Calculated properties

Calculations on titanium at the germanium position in Ge₄Se₃S [P1̄] (ordered alloy, host site 2i (neighbors: 1 × S, 2 × Se, ⟨d⟩ = 2.53 Å)) with r2SCAN+rVV10 yield a dNN(Ti–S) at q = +1 of 2.38 Å, a magnitude of the Ti displacement from its lattice site for defect charge +1 of 0.53 Å, a dNN(Ti–S) at q = 0 of 2.47 Å, a magnitude of the Ti displacement from its lattice site for defect charge 0 of 0.62 Å, a dNN(Ti–S) at q = -1 of 2.52 Å and a magnitude of the Ti displacement from its lattice site for defect charge -1 of 0.70 Å.
Calculations on a substitutional gallium dopant in C (carbon) [Fd3̄m] (net charge -1 e) with r2SCAN + T-matrix (remark: not checked against measurements) yield a lowest resonant phonon-scattering frequency, sharp or broad, from the scattering phase shifts of 8.5 THz.
Calculations on C on O's site with added H (charge +5; 2.7 Å into the amorphous InGaZnO4 from the interface; nearest its centre are C at 1.9 Å, H at 1.9 Å and O at 2.0 Å) in a stack of amorphous Al2O3 on amorphous InGaZnO4 with PBEsol on HSE06 geometries (remark: atoms' shifts narrowly missed their lab check; one small model of the interface; includes a wider rearrangement of the stack; atoms move off their sites) yield an initial-state shift in the 3d binding energy of one indium atom caused by the defect centered 4.0 Å away of 0.67 eV, an initial-state shift in the 1s binding energy of one oxygen atom caused by the defect centered 4.1 Å away of 0.93 eV, an initial-state shift in the 2p binding energy of one zinc atom caused by the defect centered 4.2 Å away of 0.77 eV, an initial-state shift in the 2p binding energy of one zinc atom caused by the defect centered 4.3 Å away of 0.92 eV and an initial-state shift in the 1s binding energy of one oxygen atom caused by the defect centered 4.9 Å away of 1.05 eV.
Calculations on the band of the O-H stretch of weakly hydrogen-bonded OH bonded to three La (the lower in wavenumber of 2 such; one mode per cell) at the reacting site before the step O-H* + HfCl4 → O-HfCl3* + HCl on hydroxylated h-La₂O₃(0001) slab carrying 10.0 OH groups per nm² (cell covering 1.2 square nanometres) with rev-vdW-DF2 (remark: such values missed their lab check in r2SCAN+rVV10; one of several forms of this termination) yield a harmonic wavenumber of 3582 cm^-1.